First-principles data

| crystal | method | interface energy [J/m2] |
|---|---|---|
| AlN (0001) contacted by ZrIr2 | DFT (r2SCAN) | 1.96 |
| Si (111) contacted by α-FeSi2, with Al segregated at the interface | DFT (r2SCAN) | 1.29 |
| Si (111) contacted by PtSi, with F segregated at the interface | DFT (r2SCAN) | -0.13 |
| H-terminated diamond (111) contacted by Au | DFT (r2SCAN) | -0.14 |
| NbIr on InAs(110) | DFT (r2SCAN) | 1.05 |
| O-terminated diamond (001) contacted by Mo | DFT (r2SCAN) | -1.77 |
| β-Ga2O3 (100) contacted by ZrVSi | DFT (r2SCAN) | -1.39 |
| NiSi2 on Si(001), with segregated N | DFT (r2SCAN) | 0.69 |